First-principles data

[PBEsol on HSE06 geometries] rock salt magnesium monoxide, gallium–titanium complex (Ga_Mg–Ti_Mg), charge -1, spin 1, about C2v symmetry, nucleus: Ti with 6 O at 2.16 to 2.28 Å, part of the defect and with the most spin (remark: transition-metal guests' couplings missed their lab check; the orbital term is left out, and may be large): axial ⁴⁷Ti hyperfine coupling b (A∥ = a + 2b) = -6.50 MHz
[HSE06 on r2SCAN geometries] amorphous indium gallium zinc oxide with an atomic ratio of In:Ga:Zn = 2:1:3, O atom (bonded to 2 In and 2 Zn; 3.77 Å from the defect) at interstitial H (charge +1; as a hydroxyl; nearest metals Ga at 2.4 Å, In at 2.5 Å, Zn at 2.6 Å, Zn at 2.7 Å and In at 3.2 Å) (remark: such values missed their lab check; a learned potential made the glass; includes a lasting rearrangement of the glass): quadrupole coupling C_Q of ¹⁷O = -3.56 MHz
[DFT-r2SCAN] a-InGaO (In:Ga = 1:2), O atom (neighbours Ga at 1.78 Å (which has 4 O), In at 1.97 Å (4 O); 2.92 Å from the defect) at an O vacancy (charge 0; the missing O was bonded to 2 In and 1 Ga; nearest metals In at 1.8 Å, Ga at 1.8 Å, In at 2.5 Å, Ga at 3.6 Å and Ga at 3.6 Å) (remark: such values missed their lab check; a learned potential made the glass): quadrupole coupling C_Q of ¹⁷O = -7.39 MHz, field-gradient asymmetry η = 0.28
[DFT-PBEsol] 6-atom Au cluster on the bare InP(110) surface, unreacted with the surface (remark: the same calculation in r2SCAN+rVV10 missed its lab check; rests on an intact structure that is metastable against reacting with the surface; the flat form isn't level): energy of the heaped or upright form less the flat-lying form = 0.45 eV